First-principles data

| crystal | symmetry | system | functional | remark | result |
|---|---|---|---|---|---|
| Hf2Zr3C2N3 | Cm | neutral N vacancy (site 2 of 3), 30-atom cell, from the pure elements | r2SCAN | doubtful | formation energy 3.67 eV |
| CaB2S4 | Cc | Va_B⁰ defect (3-fold site), 42 atoms/cell | LDA | - | net spin magnetisation per cell 1 μB; largest on-site spin moment 0.409 μB |
| CdHgZnS3 | P21 | - | PBEsol | - | orientationally averaged effective hole mass (harmonic average) 0.255 m_e; G_VRH 21.28 GPa; Hill-averaged Young's modulus 57.65 GPa; νH 0.355; longitudinal acoustic velocity (polycrystalline average) 4.057 km/s |
| NaSrRhF6 | P312 | O_i⁰ defect, 27 atoms/cell | DD-r2SCANH | - | computed largest energy gap near the Fermi level 5.050 eV; computed gap between the highest occupied and lowest unoccupied levels 5.050 eV; net spin magnetisation per cell 2 μB; largest on-site spin moment 1.038 μB |
| BaMg4Ge3 | P4/mmm | neutral Mg vacancy, 32-atom cell, from the pure elements | HSE06 | doubtful: it includes the strain energy of another functional's geometry | formation energy 1.58 eV |
| Ti2Nb2C3 | C2/m | - | PBEsol+DMFT | - | maximum dynamically screened moment of a d shell in the paramagnetic state 0.050 μB; maximum equal-time d-shell moment 1.676 μB; m*/m_band 1.083 |
| YRhBi2 | P4/nmm | Va_Rh⁰ defect, 32-site supercell, all Δμ = 0 relative to the elemental phases | r2SCAN+SOC | doubtful: it includes the strain energy of another functional's geometry | formation energy 0.01 eV |
| FePtNi2 | I4/mmm | - | PET-OMat-S (machine-learned potential) | - | cell volume per atom 11.9 A^3/atom |